{"formula": "benitoite-type BaSi4O9", "xc": "G0W0@r²SCAN (with r²SCAN's spin-orbit coupling added)", "computed smallest direct gap from G0W0 with spin-orbit coupling [eV]": 7.87, "lowest direct bandgap relative to the fundamental bandgap (one-shot GW with spin-orbit interaction) [eV]": 0.22}
{"formula": "orthorhombic InPO4(011)/monoclinic Y2MoO6(100) interface", "xc": "r²SCAN+rVV10", "ideal work of separation (W_sep) [J m⁻²]": 1.21, "shortest nearest-neighbour distance across the interface [Å]": 1.96, "interface dipole (ID) [eV]": 1.40}
{"formula": "Ti3Ni2Zn3", "sg": "P4/mmm", "xc": "r²SCAN", "max. atomic moment [μ_B]": 0.71, "magnetisation μ0M [T]": 0.00, "magnitude of the spin polarisation of the Fermi-level density of states [%]": 0.00, "energy of the lowest non-ferromagnetic order relative to the ferromagnetic state [meV per magnetic atom]": -8}
{"formula": "R3m GeTe(11-20) on F-43m GaSb(110)", "xc": "r²SCAN+rVV10", "ideal work of separation (W_sep) [J m⁻²]": 0.860, "shortest nearest-neighbour distance across the interface [Å]": 2.72, "interface dipole (ID) [eV]": 0.139}
{"formula": "cubic K2Pt(111)/tetragonal CuGaS2(103) heterostructure, lattice match 2", "xc": "r²SCAN+rVV10 with HSE06 band edges", "ΔEv (film relative to the substrate) [eV]": 0.646, "ΔEc (film relative to the substrate) [eV]": 0.287}
{"formula": "Pm-3m YPd3(110) on Pnma MoO3(100)", "xc": "r²SCAN+rVV10 with HSE06 band edges", "remark": "this method failed a lab check: a barrier's change between two metals on one substrate", "n-type Schottky barrier [eV]": 0.213, "p-type Schottky barrier [eV]": 2.99}
{"formula": "cubic LaPb3(111)/benitoite-type BaTiSi3O9(0001) interface", "xc": "r²SCAN+rVV10", "shortest nearest-neighbour distance across the interface [Å]": 2.18, "interface dipole (ID) [eV]": -1.04}
{"formula": "cubic NiAl(110)/rhombohedral KNdS2(10-14) interface", "xc": "r²SCAN+rVV10", "remark": "this method failed a lab check: work of separation", "ideal work of separation (W_sep) [J m⁻²]": 0.954}
{"formula": "P63/mmc Mg(0001) on Pm-3m Ba3SnO(110)", "xc": "r²SCAN+rVV10", "ideal work of separation (W_sep) [J m⁻²]": 0.630, "shortest nearest-neighbour distance across the interface [Å]": 3.13, "CPD [eV]": 2.10}
{"formula": "tetragonal Sn(110)/orthorhombic ZnAs(001) interface", "xc": "r²SCAN+rVV10", "remark": "this method failed a lab check: work of separation", "ideal work of separation (W_sep) [J m⁻²]": 0.821}
{"formula": "hexagonal WC(10-11) on monoclinic In6S7(001)", "xc": "r²SCAN+rVV10 with HSE06 band edges", "remark": "this method failed a lab check: a barrier's change between two metals on one substrate", "n-type Schottky barrier [eV]": 0.108, "p-type Schottky barrier [eV]": 0.597}
{"formula": "corundum-type Mg4Nb2O9(0001)/rhombohedral GeSb2Te4(0001) interface", "xc": "r²SCAN+rVV10", "ideal work of separation (W_sep) [J m⁻²]": 0.404, "shortest nearest-neighbour distance across the interface [Å]": 3.03, "interface dipole (ID) [eV]": -0.171}
{"formula": "hexagonal ScB2(0001) on hexagonal SrTa4O11(10-12)", "xc": "r²SCAN+rVV10 with HSE06 band edges", "remark": "this method failed a lab check: a barrier's change between two metals on one substrate", "n-type Schottky barrier [eV]": 0.389, "p-type Schottky barrier [eV]": 4.52}
{"formula": "cubic Pd16S7(110) on orthorhombic ThSe2(100)", "xc": "r²SCAN+rVV10 with HSE06 band edges", "remark": "this method failed a lab check: a barrier's change between two metals on one substrate", "n-type Schottky barrier [eV]": 0.104, "p-type Schottky barrier [eV]": 0.947}
{"formula": "P41212 Ti5Si4(001) on Pm-3m HfRu(100), fit 4", "xc": "r²SCAN+rVV10", "ideal work of separation (W_sep) [J m⁻²]": 4.67, "shortest nearest-neighbour distance across the interface [Å]": 2.28, "CPD [eV]": 0.0192}
{"formula": "orthorhombic Ni2Si(001) on orthorhombic MoO3(100)", "xc": "r²SCAN+rVV10 with HSE06 band edges", "remark": "this method failed a lab check: a barrier's change between two metals on one substrate", "n-type Schottky barrier [eV]": 0.182, "p-type Schottky barrier [eV]": 3.02}